First-principles data

At the LDA level, neutral Zr on the Mo site (Zr_Mo) in hexagonal ZrMoN2 (P-6m2) (36-site supercell, all Δμ = 0 relative to the elemental phases) (remark: doubtful: it includes the strain energy of another functional's geometry) shows an E_f of -3.04 eV.
At the PBEsol+D3 level, a neutral Te vacancy (site 3 of 6) in BiSb3Te6 (Cm) (30-atom cell, from the pure elements) (remark: doubtful: it includes the strain energy of another functional's geometry) shows an E_f of 2.14 eV.
At the PBE level, neutral Ta on the Nb site (Ta_Nb) in trigonal TiTaNbC3 (P3m1) (24-site supercell, all Δμ = 0 relative to the elemental phases) shows an E_f of -0.10 eV.
At the PET-MAD-S 1.6 (machine-learned potential) level, a neutral Br vacancy in Hg3Te2Br2 (I213) (28-atom cell, from the pure elements) shows an E_f of 1.43 eV.
At the PET-OMat-S (machine-learned potential) level, a neutral vacancy on the S sublattice (V_S) (next to 3 Ge) in monoclinic ordered Sn0.5Ge0.5S0.5Se0.5 (Pm) (32-site supercell, all Δμ = 0 relative to the elemental phases) (remark: doubtful: it includes the strain energy of another functional's geometry) shows an E_f of 2.06 eV.
According to PET-MAD-S 1.6 (machine-learned potential), a neutral vacancy on the Ge sublattice (V_Ge) (next to 1 Ge and 3 Sn) in monoclinic ordered Sn0.3Ge0.3Si0.4 (Cm) (30-site supercell, all Δμ = 0 relative to the elemental phases) has an E_f of 1.57 eV.
At the PBEsol level, a neutral Gd interstitial in GdOF (R-3m) (24-atom cell, from the pure elements) shows an E_f of 5.19 eV.
At the PBE level, neutral As on the Nb site (As_Nb) (next to 2 As and 4 P) in monoclinic ordered Ta0.5Nb0.5As0.5P0.5 (Cm) (36-site supercell, all Δμ = 0 relative to the elemental phases) (remark: doubtful: it includes the strain energy of another functional's geometry) shows an E_f of 4.28 eV.
According to r2SCAN, a neutral As vacancy (site 3 of 3) in In2Al3As5 (C2) (40-atom cell, from the pure elements) (remark: doubtful: it includes the strain energy of another functional's geometry) has an E_f of 4.23 eV.
At the PET-MAD-S 1.6+D3(BJ) (machine-learned potential) level, a neutral S self-interstitial (S_i) in trigonal ordered Cd0.5Zn0.5S0.5Se0.5 (P3m1) (36-site supercell, all Δμ = 0 relative to the elemental phases) shows an E_f of 0.82 eV.
According to r2SCAN, a neutral Pd self-interstitial (Pd_i) in monoclinic ordered Zr0.5Ti0.5PdSi2 (Pm) (32-site supercell, all Δμ = 0 relative to the elemental phases) (remark: doubtful: it includes the strain energy of another functional's geometry) has an E_f of 0.37 eV.
At the AM05 level, a neutral O self-interstitial (O_i) in wurtzite CdO (biaxially strained by -1% in the (0001) plane, supercell of 36 atoms, cadmium-rich) (remark: doubtful: it includes the strain energy of another functional's geometry) shows an E_f of 3.43 eV.
At the TPSS level, a neutral vacancy on the Hf sublattice (V_Hf) (site 1 of 2) in monoclinic ordered Hf0.75Zr0.25O2 (P2/m) (24-site supercell, all Δμ = 0 relative to the elemental phases) (remark: doubtful: it includes the strain energy of another functional's geometry) shows an E_f of 17.32 eV.
According to PET-OMat-S (machine-learned potential), a neutral Te vacancy (site 1 of 5) in Ga7Te10 (R32) (34-atom cell, Te-rich) has an E_f of 1.67 eV.
According to PET-MAD-S 1.6 (machine-learned potential), neutral Zr on the W site (Zr_W) in trigonal ZrWC (P3m1) (27-site supercell, all Δμ = 0 relative to the elemental phases) has an E_f of -0.66 eV.
At the PBE+D3(BJ) level, a neutral H interstitial defect (H_i) in trigonal ordered Zr0.5Hf0.5SSe (P-3m1) (24-site supercell, all Δμ = 0 relative to the elemental phases) shows an E_f of 0.62 eV.
At the PBEsol level, a neutral I vacancy in RbKBrI (P4/mmm) (32-atom cell, from the pure elements) (remark: doubtful: it includes the strain energy of another functional's geometry) shows an E_f of 3.65 eV.
At the PBEsol level, neutral Se on the S site (Se_S) (site 1 of 2) in trigonal ordered CdS0.5Se0.5 (P3m1) (32-site supercell, all Δμ = 0 relative to the elemental phases) shows an E_f of 0.13 eV.
According to PBE, a neutral In vacancy in Sc2InN3 (C2/m) (36-atom cell, from the pure elements) (remark: doubtful: it includes the strain energy of another functional's geometry) has an E_f of 4.03 eV.
At the MACE-MPA-0 (machine-learned potential) level, a neutral Y vacancy (7-fold site) in Sc4Y2O9 (R3) (60-atom cell, from the pure elements) shows an E_f of 9.06 eV.
At the rVV10 level, a neutral vacancy on the O sublattice (V_O) (site 2 of 4) in monoclinic ordered Ba0.5Sr0.5TiO3 (Cm) (30-site supercell, all Δμ = 0 relative to the elemental phases) (remark: doubtful: it includes the strain energy of another functional's geometry) shows an E_f of 5.53 eV.
According to SCAN, a neutral vacancy on the O sublattice (V_O) (5-fold site) in monoclinic NaMgBO3 (C2/c) (36-site supercell, all Δμ = 0 relative to the elemental phases) (remark: doubtful: it includes the strain energy of another functional's geometry) has an E_f of 6.88 eV.
At the PET-OMAD-S (machine-learned potential) level, a neutral B interstitial in α-Ti (P63/mmc) (36-atom cell, from the pure elements) shows an E_f of -0.02 eV.
At the PW91 level, a neutral Ti vacancy (site 1 of 2) in WTi3O8 (Cmmm) (24-atom cell, from the pure elements) shows an E_f of 3.92 eV.
According to vdW-DF-C09, a neutral Ge self-interstitial (Ge_i) in trigonal GeSi2 (P-3m1) (Ge-rich limit, 54-atom supercell under -1.2% (0001) biaxial strain ({111} of the parent cubic lattice)) (remark: doubtful: it includes the strain energy of another functional's geometry) has an E_f of 3.92 eV.
At the PBEsol level, a neutral vacancy on the Mg sublattice (V_Mg) (site 1 of 2) in monoclinic MgZn2O3 (Cm) (36-site supercell, all Δμ = 0 relative to the elemental phases) shows an E_f of 8.24 eV.
According to PBEsol, a neutral Ge-on-Mg antisite in antifluorite Mg2Ge (Fm-3m) (24-atom cell, Mg-rich) has an E_f of 1.98 eV.
According to LDA, a neutral vacancy on the Y sublattice (V_Y) in cubic YPtCu4 (F-43m) (24-site supercell, all Δμ = 0 relative to the elemental phases) has an E_f of 4.37 eV.
According to PBE+D3, a neutral vacancy on the O sublattice (V_O) (next to 4 Zn) in trigonal ordered Mg0.25Cd0.25Zn0.5O (P3m1) (32-site supercell, all Δμ = 0 relative to the elemental phases) (remark: doubtful: it includes the strain energy of another functional's geometry) has an E_f of 3.81 eV.
At the r²SCAN+rVV10 level, a neutral vacancy on the C sublattice (V_C) (site 1 of 2) in hexagonal SnC (P63mc) (tin-rich, 32 atoms/cell) (remark: doubtful: it includes the strain energy of another functional's geometry) shows an E_f of 2.23 eV.
According to PBEsol, a neutral vacancy on the Al sublattice (V_Al) in rhombohedral ordered Sc0.4In0.2Al0.4N (R-3m) (40-site supercell, all Δμ = 0 relative to the elemental phases) has an E_f of 7.68 eV.
According to MACE-MPA-0 (machine-learned potential), a neutral vacancy on the Ir sublattice (V_Ir) in orthorhombic TiIrO4 (Cmmm) (24-site supercell, all Δμ = 0 relative to the elemental phases) has an E_f of 2.11 eV.